compound	space group	system	theory	remark	result	experimental value
Cu4Pt5W	P4/mmm	(101) slab, 10.9 Å thick	r²SCAN+SOC	-	work function 5.0 eV	-
chalcopyrite CuInS2	I-42d	palladium replacing indium (Pd_In), 1/8 substitution	r²SCAN+rVV10	doubtful: it includes the strain energy of another functional's geometry	substitution energy E_sub 1.8 eV	-
Al6CuNi4Rh	Amm2	neutral hydrogen interstitial defect (H_i), 24-atom supercell, referenced to the pure elements	BEEF-vdW	doubtful: it includes the strain energy of another functional's geometry	formation enthalpy 1.2 eV	-
InGa5TeSe5	-	neutral In-on-Ga antisite (site 1 of 5) in a sheet, 36-atom cell, from the pure elements	LDA	doubtful: it includes the strain energy of another functional's geometry	formation enthalpy 0.3 eV	-
AsNb2P7Ta2	P1	-	r²SCAN	-	Hill-averaged shear modulus GH 114.2 GPa; VRH Young's modulus 277.4 GPa; mixing energy relative to TaNbAs4 and TaNbP4 in the Cm structure 8.272 meV/atom; polycrystalline Poisson's ratio ν (Hill average) 0.215; aggregate compressional wave velocity VP 6.638 km s⁻¹; transverse sound velocity vt of the polycrystalline aggregate 4.001 km s⁻¹	-
CrVO4-type InO4P	-	germanium replacing indium (Ge_In), 1/6 substitution	WC	doubtful: it includes the strain energy of another functional's geometry	substitution energy E_sub 2.1 eV	-
1T-NbSe2	-	-	r²SCAN	-	density of states within about 0.4 eV of the Fermi energy 0.530 states/eV per atom	-
BeO	P42/mnm	iron replacing beryllium (Fe_Be), 1/16 substitution	r²SCAN	-	net μ_spin per cell 4 μ_B; largest on-site spin moment 3.523 μ_B; median optical excitation energy 14.20 eV	-
AsBiCa2O6	Cmc21	-	MACE-MPA-0+D3(BJ) (machine-learned potential)	-	enthalpy of formation -2.4 eV/atom	-
Al11RuY	P-1	neutral nitrogen interstitial defect (N_i), 26-atom supercell, referenced to the pure elements	r²SCAN	-	formation enthalpy -2.0 eV	-
KZnP	P-6m2	(11-20) surface, 12.1 Å film	HSE	-	surface energy σ 0.5 J m-2	-
Pt3Se4Te2	Cm	two-dimensional structure, number of layers: 1	HSE06+D3(BJ)	-	calculated bandgap 1.5 eV	-
B2 InLa	-	-	r²SCAN	-	calculated bandgap 0.0 eV	-
Ni3PtSi2	P4mm	neutral nickel monovacancy (V_Ni) (13-fold site), 24-atom supercell, referenced to the pure elements	MACE-MPA-0 (machine-learned potential)	-	formation enthalpy 1.1 eV	-
Ba2BiO6Ta	R-3	rhenium replacing tantalum (Re_Ta), 1/4 substitution	r²SCAN	-	net μ_spin per cell 2 μ_B	-
KLiTe2Zn	I-4m2	(100) slab, 17.3 Å thick	GGA-PBEsol	-	surface energy σ 0.4 J m-2	-
Sc3Y5	P4mm	neutral scandium self-interstitial (Sc_i), 32-atom host supercell, Sc-rich regime	r²SCAN+SOC	doubtful: it includes the strain energy of another functional's geometry	formation enthalpy 1.2 eV	-
α-cristobalite GeO2	P41212	Sc substituting for Ge, 1 in 8	GGA-PBEsol	doubtful: this method may have relaxed the cell to another structure than the given one	calculated widest gap in the density of states around EF 3.441 eV; calculated HOMO-LUMO energy gap ΔEHL 0.018 eV	undoped GeO2 (rutile, P42/mnm): band gap 4.68 eV
L12 CrPt3	-	rhodium replacing chromium (Rh_Cr), 1/8 substitution	r²SCAN	doubtful	substitution energy E_sub 1.5 eV	-
cubic Laves phase Cr2Nb	-	antimony replacing chromium (Sb_Cr), 1/16 substitution	r²SCAN	-	substitution energy E_sub -0.3 eV	-
Pd5Sn2	C2/c	bismuth replacing tin (Bi_Sn), 1/8 substitution	rev-vdW-DF2	-	density of states within about 0.4 eV of the Fermi energy 0.414 states/eV per atom	-
Ag2LaZn	-	(11-20)-oriented film, about 11 Å thick, orientation given in the ordered crystal's axes, with copper in place of the outermost silver	r²SCAN	-	density of states within about 0.2 eV of the Fermi energy 0.726 states/eV per atom	-
Se2SiTe3Y6	C2/m	-	r²SCAN	-	volume per atom 27 A^3/atom	-
AgCu4Al2	-	(100) film, about 8 Å thick (on the ordered crystal's own axes), with Rh for the outermost Ag	r²SCAN	-	density of states within about 0.2 eV of the Fermi energy 0.330 states/eV per atom	-
MgBe2N2	P-3m1	(10-11) surface, 13.6 Å film	HSE	-	calculated bandgap 3.7 eV	-
CoIr	-	(010)-oriented film, ~8 Å slab cut parallel to {0001} of the hexagonal parent structure, with Pt occupying the outermost Co sites	GGA-PBEsol	-	density of states within about 0.2 eV of the Fermi energy 1.262 states/eV per atom; degree of spin polarisation around EF -1.98 %; largest on-site spin moment 1.319 μ_B	-
BaGeMg	Pnma	-	PET-OMAD-S (machine-learned potential)	-	enthalpy of formation -0.5 eV/atom	-
Cd2MgS2Se	Imm2	(100) slab, 4.1 Å thick	PBEsol+D3	-	calculated smallest direct gap 2.499 eV	-
Cu3Ga2Mg	P63/mmc	(10-10) slab, 7.2 Å thick	HISS	doubtful	density of states within about 0.2 eV of the Fermi energy 0.328 states/eV per atom	-
CuO14S2Sc2Te2	P-1	-	r²SCAN	-	enthalpy of formation -2.0 eV/atom	-
L12 AgPt3	-	tin replacing silver (Sn_Ag), 1/8 substitution	BLYP	-	density of states within about 0.4 eV of the Fermi energy 0.847 states/eV per atom	-
H3NaO2	Pbca	-	MS1	-	conduction-band effective mass 0.49 mₑ	-